Computed values

Task: estimate the PBEsol result for the band of the O-H stretch of OH bonded to Si (one mode per cell) at the reacting site after the step O-HfCl3* + iPrOH → O-HfCl2(OiPr)* + HCl (earlier: HfCl4 binds at O-H and loses Cl as HCl) on (101)-oriented alpha-cristobalite SiO2 with 4.9 Q3 Si-OH surface sites per nm² (1.6 nm² cell) (remark: such values missed their lab check in r2SCAN+rVV10; another conformer than in r2SCAN+rVV10; the product may have lower forms).
Answer: vibrational frequency in the harmonic approximation 3621 cm⁻¹

Q: What does r²SCAN+rVV10 give for the band of the antisymmetric Hf-O stretch of O bonded to three Hf and Mo (mixed with the Hf-O stretch of OH bonded to two Hf; the higher in wavenumber of 2 such; one mode per cell) at the reacting site after the step O-H* + MoF6 → O-MoF5* + HF on hydroxylated monoclinic HfO2(-111), with 2.3 terminal OH and 2.3 bridging OH per nm² (1.3 nm² cell) (remark: such values missed their lab check in r2SCAN+rVV10; other bonds also changed, which the equation doesn't show; the product may have lower forms; less sure, as it couples to atoms that were held)?
A: The vibrational frequency in the harmonic approximation is 606 cm⁻¹ and the ω_harm (D in place of H) is 598 cm⁻¹.